Simulation summary

crystal, symmetry, functional, result
YCoP, P63/mmc, r2SCAN, bulk resistivity times mean free path along the axis where the product is largest 58.5 ×10⁻¹⁶ Ω m²; spin polarisation of the current 15 %
Y-Ru-Pd compound Y2Ru3Pd, R-3m, r2SCAN, bulk resistivity times mean free path along the axis where the product is largest 110 ×10⁻¹⁶ Ω m²
ZrTa2Mn3, P4/mmm, r2SCAN, bulk resistivity times mean free path along the axis where the product is largest 14.6 ×10⁻¹⁶ Ω m²; spin polarisation of the current -1 %
Ba-Cu-Ga compound BaCuGa6, P4/mmm, r2SCAN, bulk resistivity times mean free path along the axis where the product is largest 30.2 ×10⁻¹⁶ Ω m²
HfZrPt2Cu2In2, P-4m2, r2SCAN, bulk resistivity times mean free path along the axis where the product is largest 23.0 ×10⁻¹⁶ Ω m²
scandium hafnium tin nitride Sc2Hf2Sn2N, I4/mmm, r2SCAN, bulk resistivity times mean free path along the axis where the product is largest 23.1 ×10⁻¹⁶ Ω m²
Zr4RuPd, Cmmm, r2SCAN, bulk resistivity times mean free path along the axis where the product is largest 19.5 ×10⁻¹⁶ Ω m²
Au-In-Sn compound Au3InSn2, I4/mmm, r2SCAN, bulk resistivity times mean free path along the axis where the product is largest 8.27 ×10⁻¹⁶ Ω m²
strontium phosphide Sr8P5, C2/m, r2SCAN+rVV10, bulk resistivity times mean free path along the axis where the product is largest 263 ×10⁻¹⁶ Ω m²; spin polarisation of the current 11 %
Sr-Y-Au-Ga compound SrYAu2Ga2, P-3m1, r2SCAN, bulk resistivity times mean free path along the axis where the product is largest 21.7 ×10⁻¹⁶ Ω m²
yttrium titanium phosphide Y5TiP6, C2/m, r2SCAN, bulk resistivity times mean free path along the axis where the product is largest 36.9 ×10⁻¹⁶ Ω m²
Ni-Rh-Ga compound NiRh6Ga, C2/m, r2SCAN, bulk resistivity times mean free path along the axis where the product is largest 15.3 ×10⁻¹⁶ Ω m²; spin polarisation of the current 8 %